Simulation summary

Crystal & Space group & Case & Functional & Bader charge of F [e] & Shortest F-Al distance [Å] & Height of F above the outermost host atom [Å] \\
\hline
Al & Fm-3m & (111) cleavage with F occupying interstitial sites on the fracture plane, 3.63 F per nm² or 1 per 4 primitive cells of the plane, neutral cell, cut between atomic planes 2.30 Å apart, with F on the relaxed surface after cleaving & DFT (r2SCAN) & -0.87 & 1.678 & 1.68 \\